Simulation summary

| Formula | Space group | Case | Method | Result |
|---|---|---|---|---|
| InGaNAs | Pmm2 | neutral As vacancy, 32-atom cell | HSE06 | density of states within about 0.4 eV of the Fermi energy 0.066 states/eV per atom |
| La2Rh3Co2B4 | Fmmm | neutral antisite boron on the cobalt sublattice (B_Co), 33-atom host supercell | r2SCAN | density of states within about 0.4 eV of the Fermi energy 0.359 states/eV per atom |
| Pd3S | Cmcm | P substituting for S, 12.5% P | HSE06 | density of states within about 0.4 eV of the Fermi energy 0.308 states/eV per atom |
| In2Al2N3P | Pm | neutral antisite nitrogen on the phosphorus sublattice (N_P), 32-atom host supercell | r2SCAN+SOC | density of states within about 0.4 eV of the Fermi energy 0.049 states/eV per atom |
| Sc4PtCu2Al | R-3m | - | MS-PBEl | density of states within about 0.4 eV of the Fermi energy 0.610 states/eV per atom |
| YCu4Ga6 | P-6m2 | silicon-for-gallium substitution (Si_Ga) (12-fold site), dopant: Si, 5.56% | r2SCAN+SOC | density of states within about 0.4 eV of the Fermi energy 0.298 states/eV per atom |
| Rh3Al4 | R-3m | - | HISS | density of states within about 0.4 eV of the Fermi energy 0.345 states/eV per atom |
| RuAg2S2F4 | C2/m | - | r2SCAN+rVV10 | density of states within about 0.4 eV of the Fermi energy 0.257 states/eV per atom; spin polarization near the Fermi level -32.29 %; largest on-site spin moment 1.253 μ_B |
| Sc3GaO | Pm-3m | - | HSE06 | density of states within about 0.4 eV of the Fermi energy 0.518 states/eV per atom |
| Ti2PtCu | P4/mmm | neutral carbon interstitial defect (C_i), 32-atom host supercell | LDA | density of states within about 0.4 eV of the Fermi energy 1.034 states/eV per atom |
| Y2CuAl7 | P4mm | neutral antisite aluminum on the yttrium sublattice (Al_Y) (next to 16 Al), 30-atom host supercell | r2SCAN | density of states within about 0.4 eV of the Fermi energy 0.323 states/eV per atom |
| Ti6Ta2Mo | P-3 | neutral antisite titanium on the tantalum sublattice (Ti_Ta), 27-atom host supercell | LDA | density of states within about 0.4 eV of the Fermi energy 1.216 states/eV per atom |
| HfTiNi2Ge4 | P4mm | - | PBEsol | density of states within about 0.4 eV of the Fermi energy 0.654 states/eV per atom |
| SiGe7 | Cm | - | PBEsol | density of states within about 0.4 eV of the Fermi energy 0.068 states/eV per atom; alloy formation energy referenced to the P63/mmc phases of silicon and germanium 5.451 meV atom⁻¹ |
| SrMg5 | P6/mmm | lead-for-magnesium substitution (Pb_Mg) (6-fold site), dopant: Pb, 6.67% | vdW-DF-C09 | density of states within about 0.4 eV of the Fermi energy 0.507 states/eV per atom |
| Pd6Bi5AsSb2 | P1 | intermediate defect pair | r2SCAN | density of states within about 0.4 eV of the Fermi energy 0.440 states/eV per atom |
| Ir3Sn7 | Im-3m | - | PBEsol | density of states within about 0.4 eV of the Fermi energy 0.289 states/eV per atom |
| Sr2Ir3PtGa4 | P-4m2 | neutral antisite platinum on the iridium sublattice (Pt_Ir) (4-fold site), 30-atom host supercell | r2SCAN+D3(BJ) | density of states within about 0.4 eV of the Fermi energy 0.370 states/eV per atom |
| Au8Ag3Ga2 | Cmmm | neutral antisite silver on the gold sublattice (Ag_Au) (9-fold site), 26-atom host supercell | r2SCAN | density of states within about 0.4 eV of the Fermi energy 0.295 states/eV per atom |
| Hf3Zr3CoSb2 | P-62m | scandium-for-hafnium substitution (Sc_Hf), dopant: Sc, 16.7% | SCAN+rVV10 | density of states within about 0.4 eV of the Fermi energy 0.846 states/eV per atom |
| Ti3Ta3Si4 | C2 | Ga substituting for Si (site 3 of 3), 1 in 12 | PBEsol | density of states within about 0.4 eV of the Fermi energy 0.397 states/eV per atom |
| L12 Ag3In | - | - | r2SCAN | density of states within about 0.4 eV of the Fermi energy 0.284 states/eV per atom |
| Fe2Co3Ni4 | C2/m | manganese-for-nickel substitution (Mn_Ni) (next to 5 Co, 2 Fe and 5 Ni), 1 of 16 replaced | HISS | density of states within about 0.4 eV of the Fermi energy 0.221 states/eV per atom; spin polarization near the Fermi level -20.57 %; net spin magnetic moment per cell 64.56 μ_B; largest on-site spin moment 3.941 μ_B |
| Ta3Ru2Al | P4/mmm | neutral aluminum vacancy (V_Al), 24-atom host supercell | r2SCAN+D3(BJ) | density of states within about 0.4 eV of the Fermi energy 0.618 states/eV per atom |